We ran PET-OMAD-S (machine-learned potential) on Mo2 S16 Ti1 W4 Zr1 [Amm2, no. 38] (remark: doubtful: it includes the strain energy of another functional's geometry) and found that its ΔH_mix relative to W2TiMoS8 (Pmm2) and W2ZrMoS8 (Pmm2) is 1.256 meV atom⁻¹.